compound & symmetry & functional & remark & mixing enthalpy with respect to P4/mmm KLaSn2O6 and P4/mmm NaLaSn2O6 [meV per atom] \\
\hline
ordered K0.5Na0.5LaSn2O6 & I4/mmm & MACE-MPA-0 (machine-learned potential) & doubtful: the cell and its end members may not have kept one structure & 1.553 \\